- Sm-doped m-Hf0.5Zr0.5O2 (P21/c), 18.8 cat% Sm, with 4.69% compensating O vacancies, stress-free, one quasi-random Hf13Zr13Sm6O61 cell: PBEsol (remark: not checked against measurements) mean optical dielectric constant 4.94